First-principles data

We ran ωB97X-D3(BJ) on the transition state of the gas-phase abstraction Sb(N(CH3)2)3 + H → Sb(CH3NCH2)(N(CH3)2)2 + H2 (doublet path) and found that its C-H distance (breaking bond) is 1.26 Å, its Mayer bond order of the breaking C–H bond is 0.62, its H–H distance of the bond being formed is 1.08 Å and its forming-bond H-H bond order (Mayer) is 0.34. We ran ωB97X-D3(BJ) on the transition state of the gas-phase oxidative addition Rh(MeCp) + CH4 → RhH(MeCp)(CH3) (reaction step 2 of 2 on the singlet potential energy surface) and found that its C-H bond length (bond that breaks during the reaction) is 1.40 Å, its C–H Mayer BO (bond cleaved in the reaction) is 0.46, its r(Rh–C) for the bond made in the reaction is 2.15 Å, its Rh-C Mayer bond order (bond formed by the reaction) is 0.58, its r(Rh–H) for the bond made in the reaction is 1.60 Å and its Rh-H Mayer bond order (bond formed by the reaction) is 0.54. When the transition state of the gas-phase abstraction Cu(iPr-amd) + O → Cu(CH3CH(CH2)NC(CH3)NCH(CH3)CH3) + OH (triplet path; iPr-amd: N,N'-diisopropylacetamidinate) is calculated with ωB97X-D3(BJ), the C-H distance (breaking bond) is 1.30 Å, the Mayer bond order of the breaking C–H bond is 0.58, the r(O–H) for the bond being formed is 1.22 Å and the Mayer bond order (MBO) of the O–H bond being formed is 0.44. We ran ωB97X-D3(BJ) on the Zn(C2H5)2 + O → Zn(CH3CH)(C2H5) + OH abstraction transition state in the gas phase (reaction in the triplet state) and found that its C-H distance (breaking bond) is 1.29 Å, its Mayer bond order of the breaking C–H bond is 0.53, its r(O–H) for the bond being formed is 1.21 Å and its Mayer bond order (MBO) of the O–H bond being formed is 0.46. We ran ωB97X-D3(BJ) on the gas-phase abstraction Al(CH3CH(CH3)O)(CH3)2 + Br -> Al(CH3C(CH3)O)(CH3)2 + HBr and found that its r(C–H) of the reacting bond in the first reactant is 1.11 Å, its Mayer bond index for the C-H bond that reacts in the first reactant is 0.92, its Hirshfeld charge of Al in the first reactant is 0.61 e and its Hirshfeld charge of the reaction-site C atom in the first reactant is 0.03 e. We ran ωB97X-D3(BJ) on the gas-phase oxidative addition Ru(CH3)Cp(CO) + CH4 → RuH(CH3)2Cp(CO) (remark: a species has a lower, rearranged form; the path may end in a higher isomer of the product) and found that its carbon–hydrogen distance across the broken bond in the product is 3.33 Å, its MBO(C···H) for the cleaved bond in the product is 0.00, its r(Ru–C) for the bond formed in the product is 2.14 Å, its Mayer's bond order for the new ruthenium-carbon bond in the reaction product is 0.87, its r(Ru–H) for the bond formed in the product is 1.57 Å and its Mayer's bond order for the new ruthenium-hydrogen bond in the reaction product is 0.75. We ran ωB97X-D3(BJ) on the reactant complex of the gas-phase abstraction Mo(PhMe)2 + H → Mo(cyclo[C(CH2)CHCHCHCHCH])(PhMe) + H2 (doublet state) and found that its C-H bond length (bond that breaks during the reaction) is 1.10 Å, its C–H Mayer BO (bond cleaved in the reaction) is 0.96, its internuclear distance R(H–H) of the bond created by the reaction is 5.10 Å and its bond order (Mayer) of the H-H bond created by the reaction is 0.00. We ran ωB97X-D3(BJ) on an intermediate of the gas-phase reaction MoH2Cp2 + Si(OCH3)(OSiH3)3 → MoH(OSi(OSiH3)3)Cp2 + CH4 (singlet, whose only reacting bonds are the old Mo-H and the new C-H; second reactant: a molecular model of a methoxy group; surface modeled: silica) and found that its r(C–H) for the bond made in the reaction is 1.14 Å and its C-H Mayer bond order (bond formed by the reaction) is 0.75. We ran ωB97X-D3(BJ) on the transition state of the gas-phase abstraction Cu(Me-amd) + Cl → Cu(CH3NC(CH2)NCH3) + HCl (doublet path; Me-amd: N,N'-dimethylacetamidinate) and found that its C-H distance (breaking bond) is 1.34 Å, its Mayer bond order of the breaking C–H bond is 0.47, its r(Cl–H) for the bond being formed is 1.49 Å and its Mayer bond order (MBO) of the Cl–H bond being formed is 0.57.